1. O-site Cl in amorphous Ga-Zn mixed oxide ([Ga]:[Zn] = 1:2), O site with d(O–Ga) = 1.89 Å and d(O–Zn) = 1.96, 2.01, 2.02 Å in the defect-free cell, εF at CBM, μ = ½E(Cl2) and ½E(O2): HISS (remark: a learned potential made the glass; not checked against measurements; one site in one model; the ion has left its site, so it's more like an interstitial near a neutral vacancy; includes a lasting rearrangement of the glass) formation energy at charge -1 2.44 eV
2. oxygen interstitial (O_i) in a-In-Ga-Zn-O with In:Ga:Zn = 2:1:1, at a site where it rests at charge 0 as a peroxide ion, with O bonded to In at 2.25 Å, In at 2.34 Å, and O bonded to In at 2.23 Å, In at 2.29 Å, In at 2.30 Å, Fermi level at the conduction band minimum, against ½O2: hybrid DFT (HSE06) (remark: a learned potential made the glass; not checked against measurements, and a related check on crystals missed; one site in one model) formation energy at charge 0 0.81 eV, formation energy at charge -2 -0.60 eV